First-principles data

near-interfacial La atom occupying one Si site in a stack of SiO2 on the polar planes of 4H-SiC, 0.9 Å into the 4H-SiC from interface 2, the C face, (000-1), of 4H-SiC against SiO2, at a site bonded to 4 C; HISS (remark: one site in one model; includes a wider rearrangement of the stack; not converged with the cell's size; its depth differs with its charge); E(-1/-3) − EV in terms of the 4H-SiC valence band edge: 2.74 eV
carbon interstitial (C_i) in the vicinity of the Al2O3–4H-SiC(0001) interface, 0.5 Å into the amorphous Al2O3 from interface 2, the C face, (000-1), of 4H-SiC against Al2O3, bonded to 1 C + 3 Si at charge +2, bonded to 2 Al + 1 C + 1 Si at charge -4; HISS (remark: one site in one model; the glass itself may hold the carrier; includes a wider rearrangement of the stack; involves a charge that breaks a bond of the interface's own; not converged with the cell's size; the same calculation in HSE06 missed its lab check); E(-2/-3) − EV in terms of the 4H-SiC valence band edge: 3.19 eV